Calculated properties

According to r2SCAN, CaNiSi3 (I4mm) has a shear strain at maximum shear stress of 22 % and a (001)[100] ideal shear strength of 12.96 GPa.

According to r2SCAN, hexagonal Ta2Ni3Ga (P6_3/mmc) has a shear strain at maximum shear stress of 35 % and a (001)[100] ideal shear strength of 16.7 GPa.

According to r2SCAN, CaNi4B4 (P42/n) has a shear strain at maximum shear stress of 25 % and a (001)[100] ideal shear strength of 11.6 GPa.

According to r2SCAN, rhombohedral Ta2Al4C5 (R-3m) has a shear strain at maximum shear stress of 18 % and a (001)[100] ideal shear strength of 19.08 GPa.